DFT results

Within r2SCAN, Mg2As2O7 in P-3 is found to have a shear modulus of 54 GPa and a Young's modulus of 140 GPa. Within r2SCAN, Ba6Ga10Al2O23(O2) in C2 is found to have a bulk modulus of 76 GPa.